1. cubic antiperovskite Mg₃NSb, P = 15 GPa: r²SCAN length of lattice vector a 4.155 Å, density 4.832 g/cm3, mean nearest-neighbour (NN) spacing 2.249 Å, shortest bond length from N to its first coordination sphere 2.077 Å, distance from nitrogen to the furthest atom in its first coordination sphere 2.077 Å, relative volume change -12.29 %